We ran r²SCAN on an O atom (neighbours Ga at 1.87 Å (which has 4 O), Zn at 1.93 Å (4 O), In at 2.06 Å (3 O); 3.46 Å from the defect) at an O vacancy (charge +1; the missing O was bonded to 1 In, 1 Ga and 2 Zn; nearest metals In at 1.8 Å, Zn at 2.4 Å, Zn at 2.4 Å, Ga at 2.7 Å and Zn at 3.4 Å) in amorphous indium gallium zinc oxide with an atomic ratio of In:Ga:Zn = 1:1:2 (remark: a learned potential made the glass; this form is never the stable one in HSE06) and found that its integrated s spin density within the atom's PAW sphere is 0.004 electrons and its p-projected spin density integrated over the atomic PAW sphere is 0.060 electrons.

When dissociation of adsorbed SiCl$_{2}$I$_{2}$ into adsorbed SiCl$_{2}$I and an adsorbed I atom on Si-terminated IrSi(011) (axes b < a < c) is calculated with harmonic transition-state theory on RPBE//rev-vdW-DF2 (remark: DFT didn't follow the whole path; the reactant is unbound in this method, so this means little), the log10 of the forward rate constant in s⁻¹ at 200 °C is 10.6, the log10 of the forward rate constant in s⁻¹ at 300 °C is 10.9 and the log10 of the forward rate constant in s⁻¹ at 400 °C is 11.2.

When germanium substituting for gallium paired with a gallium vacancy in wurtzite GaN (charge -1, spin 1/2, about Cs symmetry, nucleus: Ge with 4 N at 1.79 to 1.91 Å, part of the defect, 5.12 Å from the atom with the most spin) is calculated with HSE, the nuclear quadrupole coupling constant C$_{Q}$ of ⁷³Ge is 38.9 MHz, the asymmetry parameter of the electric-field-gradient (EFG) tensor is 0.28 and the N↑ − N↓ in the atom's Voronoi cell is 0.000 electrons.

When an O atom (bonded to 2 Ga and 1 Zn; 2.87 Å from the defect) at an O vacancy holding two H (charge +2; as one H on metal and a hydroxyl; the missing O was bonded to 1 In, 1 Ga and 2 Zn; nearest metals Ga at 1.7 Å, Zn at 2.1 Å, Zn at 2.3 Å, In at 2.8 Å and Ga at 3.5 Å) in amorphous indium gallium zinc oxide with an atomic ratio of In:Ga:Zn = 1:3:2 is calculated with LAK on r²SCAN geometries (remark: such values missed their lab check; a learned potential made the glass), the NQCC C_Q for ¹⁷O is 3.77 MHz.